{"compound": "SiO2 on Si(110)", "system": "Si atom (bonded to 4 Si at 2.34 to 2.35 Å; 2.6 Å from the defect's centre; 6.5 Å into the Si from the interface) at interstitial H (charge -1; 8.2 Å into the Si from the interface) in a stack", "method": "PBEsol ΔSCF on HSE06 geometries", "remark": "atoms' shifts narrowly missed their lab check; one small model of the interface; the frozen core made Si's shifts 12% too large in test molecules", "binding-energy shift of the Si 2p photoemission line from its mean position in the defect-free Si interior [eV]": -0.43, "initial-state Si 2p CLS vs. the mean line of the defect-free Si interior [eV]": -0.41, "contribution of final-state effects to ΔE_B(Si 2p), measured from the mean E_B inside the Si without the defect [eV]": -0.02}